Simulation summary

DFT-LDA predicts that Lu2ZrN2 (R-3m) (remark: doubtful: it includes the strain energy of another functional's geometry) has a formation energy of -1.73 eV atom⁻¹.